Calculated properties

Co1 Ni2 Pd1 (space group P3m1)
functional: LDA
computed energy band gap: 0.00 eV

Hf1 Nb1 O8 Ti2 (space group Cm), +0.8% isotropic strain within the (100) plane
functional: PBEsol
computed energy band gap: 0.00 eV

TlSe (thallium monoselenide) (space group P63/mmc), +1% isotropic strain within the (0001) plane
functional: r²SCAN
computed energy band gap: 0.00 eV
experiment: unstrained TlSe (tetragonal, I4/mcm): band gap 0.73 eV (single crystal, indirect, optical absorption)

AlBN2 (space group P-6m2)
functional: HSE06
computed energy band gap: 3.78 eV